With PBEsol on HSE06 geometries, we obtain for an Al-vacancy complex (Al_Si–V_Si) in Si (charge -2, spin 1/2, about C2h symmetry, nucleus: Si with 4 Si at 2.35 to 2.36 Å, 3.97 Å from the atom with the most spin, mean of 4 alike) (remark: the isotropic part lacks core polarization) a Si-29 contact hyperfine constant of -6.38 MHz and a b(²⁹Si) (A∥ = a + 2b) of -2.09 MHz.

Calculations on the O–vacancy complex (O_C–V_C) in zinc blende SiC (3C polytype, charge +1, spin 1/2, about Cs symmetry, nucleus: Si with 4 C at 1.88 to 1.91 Å, 3.06 Å from the atom with the most spin, mean of 2 alike) with PBEsol on HSE06 geometries (remark: the isotropic part lacks core polarization) yield a Si-29 contact hyperfine constant of -6.89 MHz and a b(²⁹Si) (A∥ = a + 2b) of -1.40 MHz.